1. monoclinic InNaAs2O7 (C2/c): DFT (r2SCAN) energy separation between the two highest valence bands 0.00 eV
2. monoclinic TiUBaO6 (P21/c): DFT (r2SCAN) energy separation between the two highest valence bands 0.04 eV
3. orthorhombic AlK2RbSb2 (Ibam): r2SCAN+rVV10 energy separation between the two highest valence bands 0.14 eV
4. orthorhombic AlLi3Sb2 (Ibam): DFT (r2SCAN) energy separation between the two highest valence bands 0.16 eV
5. monoclinic BeB2H8 (C2/c): r2SCAN+rVV10 energy separation between the two highest valence bands 0.01 eV
6. trigonal Cu2YLaO4 (P-3m1): DFT (r2SCAN) energy separation between the two highest valence bands 0.00 eV
7. cubic TiCu3NaSe4 (P-43m): DFT (r2SCAN) energy separation between the two highest valence bands 0.00 eV
8. CsBi4F13 (I-4): DFT (r2SCAN) energy separation between the two highest valence bands 0.09 eV
9. rhombohedral Rh2CaTeO6 (R3): DFT (r2SCAN) energy separation between the two highest valence bands 0.41 eV
10. rhombohedral ZrSc3Ag3Te8 (R-3m): r2SCAN+rVV10 energy separation between the two highest valence bands 0.00 eV
11. triclinic C7H6N4O4 (P-1): r2SCAN+rVV10 energy separation between the two highest valence bands 0.02 eV
12. Ho2Cu2O2SeS (P4mm): DFT (r2SCAN) energy separation between the two highest valence bands 0.00 eV
13. triclinic C20H25NO4 (P1): r2SCAN+rVV10 energy separation between the two highest valence bands 0.14 eV
14. monoclinic C13H12O5 (P21): r2SCAN+rVV10 energy separation between the two highest valence bands 0.00 eV
15. monoclinic Ga3AsS3 (Cm): DFT (r2SCAN) energy separation between the two highest valence bands 0.88 eV
16. triclinic C16H22N10O10 (P-1): r2SCAN+rVV10 energy separation between the two highest valence bands 0.00 eV
17. Sr5ZrTi4O15 (Cmmm): DFT (r2SCAN) energy separation between the two highest valence bands 0.00 eV
18. orthorhombic gallium sesquitelluride (Imm2): r2SCAN+rVV10 energy separation between the two highest valence bands 0.84 eV
19. monoclinic Pd3K8H8 (C2/m): DFT (r2SCAN) energy separation between the two highest valence bands 0.00 eV
20. tetragonal CuNaCs4O2Se (P4/mmm): r2SCAN+rVV10 energy separation between the two highest valence bands 0.00 eV
21. monoclinic Zn2CaK2Se4 (C2/m): r2SCAN+rVV10 energy separation between the two highest valence bands 0.05 eV
22. hexagonal potassium lutetium sulfide (P63/mmc): r2SCAN+rVV10 energy separation between the two highest valence bands 0.00 eV
23. tetragonal lithium yttrium borohydride (P-42m): r2SCAN+rVV10 energy separation between the two highest valence bands 0.25 eV
24. tetragonal ULi4S5 (I4/m): DFT (r2SCAN) energy separation between the two highest valence bands 0.00 eV
25. LiCdInF6 (P42nm): DFT (r2SCAN) energy separation between the two highest valence bands 0.00 eV
26. LaV3O9 (C2221): DFT (r2SCAN) energy separation between the two highest valence bands 0.00 eV
27. Rb2ZnSnF6 (Fm-3m): DFT (r2SCAN) energy separation between the two highest valence bands 2.47 eV
28. rhombohedral Cd4MgTe5 (R3m): r2SCAN+rVV10 energy separation between the two highest valence bands 0.00 eV
29. trigonal Ba3Ge6O9N4 (P3): DFT (r2SCAN) energy separation between the two highest valence bands 0.02 eV
30. trigonal SnCs2Sb2S6 (P-3): r2SCAN+rVV10 energy separation between the two highest valence bands 0.14 eV
31. tetragonal AgCsCl2: r2SCAN+rVV10 energy separation between the two highest valence bands 0.00 eV
32. triclinic selenium disulphide (P1): r2SCAN+rVV10 energy separation between the two highest valence bands 0.62 eV